DFT results

[MACE-MPA-0 (machine-learned potential)] LaLuO3 (P3m1), +1.6% biaxial strain in the (0001) plane, other dimensions held: energy relative to the unstrained cell = 7.158 meV/atom, mean in-plane stress, positive in tension = 4.703 GPa
[PBE] Na₅In₃O₄ (I4/mmm): lattice constant a = 6.875 Å, lattice constant c = 8.992 Å, density = 4.090 g/cm³, mean distance to the nearest neighbour = 2.292 Å
[PBE] Ca3HgCu2O6 (P2/m): mean distance from the Hg site to its 4 nearest neighbours = 2.167 Å
[MS2] GaInSb₂ (P3m1) (remark: doubtful: it includes the strain energy of another functional's geometry): formation energy = -0.07 eV per atom